DFT results

Q: What does rev-vdW-DF2 with HSE06 band edges give for the Be_Ca defect in CaF2 [Fm-3m, #225] (μ_i = μ_i(pure element) for every species) (remark: not checked against measurements)?
A: The formation energy with the Fermi level at midgap is 3.75 eV and the preferred defect charge q with the electron chemical potential at mid-gap is 0.00 e.

Q: What does LAK with a full core hole on r2SCAN geometries give for an O atom (neighbours Zn at 1.89 Å (which has 4 O), Zn at 1.94 Å (4 O), Zn at 1.95 Å (4 O)) in In-Ga-Zn oxide (amorphous, 1:1:4 metal atomic ratio) (defect-free quenched configuration #6, spectral broadening 1 eV, measured ZnO peak used as the energy calibration standard) (remark: such values missed their lab check; a learned potential made the glass)?
A: The X-ray absorption onset E_onset at the O K edge (0.25 Mb criterion) is 531.42 eV, the center of gravity of the O K-edge absorption from 528 to 548 eV is 538.59 eV, the position of the 1st of 4 absorption peaks at the O K edge is 533.4 eV, the position of the 2nd of 4 oxygen K-edge absorption peaks is 536.2 eV, the O K-edge XANES peak position (peak 3 of 4) is 541.2 eV and the O K-edge XANES peak energy (peak 4 of 4) is 545.9 eV.

Task: estimate the rev-vdW-DF2 result for the band of the O-H stretch of OH bonded to Ge (one mode per cell) at the reacting site before the step Ge-O-H* + HfCl4 → Ge-O-HfCl3* + HCl (earlier: GeCl4 binds at O-H and loses Cl as HCl, then H2O replaces the grafted group's Cl with OH, releasing HCl (three times)) on hydroxylated α-cristobalite SiO2(101) (single silanols, 4.9 OH/nm²) (simulation cell of 1.6 nm²) (remark: such values missed their lab check in r2SCAN+rVV10).
Answer: harmonic frequency ω 3675 cm^-1

Task: estimate the rev-vdW-DF2 result for AlClI2/D0_23-ZrAl3(110) (Al-terminated) (remark: some starts fell apart, so it may be short-lived).
Answer: ΔZPVE on adsorption 0 eV, Bader charge on the adsorbate (net) -1.24 e, ΔWF on adsorption, 1.47 nm² per adsorbate 0.27 eV and highest unscaled harmonic adsorbate frequency ω_max 302 cm^-1

Q: What does r2SCAN ΔSCF on HSE06 geometries give for an O atom (bonded to 1 Al at 1.76 Å, 1 Hf at 2.09 Å and 1 Zr at 2.12 Å; 5.1 Å from the defect's centre; 0.1 Å into the orthorhombic Hf0.5Zr0.5O2 from the interface) at interstitial O (charge 0; 4.1 Å into the amorphous Al2O3 from the interface) in a stack of orthorhombic Hf0.5Zr0.5O2(100) film on an amorphous Al2O3 substrate (remark: atoms' shifts narrowly missed their lab check; one small model of the interface; the alloy is an ordered stand-in; a lower structure may be missing)?
A: The O 1s core-level binding-energy shift relative to the mean line inside the defect-free orthorhombic Hf0.5Zr0.5O2 is 0.07 eV.

Task: estimate the HSE06+D3(BJ) result for a twofold-coordinated O with a dangling bond (bonded to two Hf) near the a-HfO2/monolayer-WS2 interface (within non-crystalline HfO2, 1.2 Å from interface no. 1) (remark: one site in one model; a metastable level; this method missed its lab check; includes rebonding).
Answer: ΔQ (+1/0) 8.9 amu^½ Å

Q: What does LAK with a full core hole on r2SCAN geometries give for an O atom (of a hydroxyl; neighbours Ga at 1.82 Å (which has 4 O), Ga at 1.97 Å (6 O); H at 0.979 Å; 0.98 Å from the defect) at interstitial H (charge +1; as a hydroxyl; nearest metals Ga at 2.3 Å, Ga at 2.4 Å, Ga at 2.5 Å, Ga at 2.5 Å and Ga at 3.1 Å) in Ga-Zn-O in the amorphous phase (Ga:Zn at. ratio 5:1) (1 eV broadening applied, energy calibrant: measured ZnO peak) (remark: not checked against measurements; a learned potential made the glass)?
A: The O K-edge σ_abs at peak 1 of 2 is 1.43 Mb and the maximum cross-section σ_max of O K-edge absorption peak 2 of 2 is 0.66 Mb.

Task: estimate the DFT-r2SCAN result for an O atom (neighbours Zn at 2.09 Å (which has 5 O), Zn at 2.14 Å (5 O), In at 2.22 Å (6 O), In at 2.25 Å (5 O); 2.76 Å from the defect) at an O vacancy with one H 3.6 Å away (charge 0; as H on metal; the missing O was bonded to 3 In; the metals nearest to the vacant site are In at 2.0 Å, In at 2.0 Å, In at 2.7 Å, In at 3.4 Å and In at 3.5 Å) in In-Zn-O in the amorphous phase (In:Zn at. ratio 2:1) (remark: a learned potential made the glass; it may ionize in a larger cell; this form is never the stable one in HSE06).
Answer: s-projected atomic spin population (PAW sphere) 0.005 electrons and p-orbital spin population in the atom's PAW sphere 0.049 electrons

Q: What does r2SCAN+rVV10 give for an O atom (bonded to C, and to Zr of the surface; one of 2 alike) of intact adsorbed CO2 on bare monoclinic ZrO2(-111) (coverage 0.75 per nm²)?
A: The interatomic distance between bonded O and C atoms is 1.27 Å, the d(O–Zr_surf) is 2.28 Å and the z − z(top heavy atom of the adsorbate-free surface) is 1.1 Å.

Q: What does optB86b-vdW on r2SCAN geometries give for Co impurity in IrO2 [P42/mnm, #136] (element-rich limits at μ_i = μ_i(pure element) or where a vacancy formation energy reaches zero, other compounds neglected) (remark: the same calculation in r2SCAN missed its lab check; this route is in doubt)?
A: The equilibrium E_a for Ir-vacancy-assisted diffusion from the ground-state site, Ir-rich is 7.15 eV and the equilibrium E_a for Ir-vacancy-assisted diffusion from the ground-state site, O-rich is 4.31 eV.

Task: estimate the RPBE//rev-vdW-DF2 result for chlorine-assisted abstraction H2O* + Cl* → HCl* + OH* on Mo(321) precovered with 7.2 Cl per nm² (A = 1.11 nm²) (remark: not checked against measurements).
Answer: energy of reaction with all species adsorbed separately 0.41 eV

Q: What does DFT-PBEsol give for the Σ7(321)[-111] symmetric tilt GB of CsCl-type RuAl with Mn replacing Ru (GB solute coverage = 1.0 atoms nm⁻²)?
A: The local magnetic moment on the Mn solute is 2.82 μB.